Formula & System & Functional & d_min(N_ads-Ir_surf) [angstrom] \\
\hline
N2H4 adsorbed on Ir(111), with a quarter layer of O in fcc hollows (2×2) & coverage 0.98 per nm², intact & rev-vdW-DF2 & 2.15 \\